DFT results

r2SCAN+rVV10 gives initially bare W(110), after adsorbing 10.6 H per nm² (0.85 nm² cell) (remark: from a provisional projection) a mean H-W ICOHP (added H bonded to 3 W) of -1.66 eV and a mean H-W bond order ICOBI (added H bonded to 3 W) of 0.22.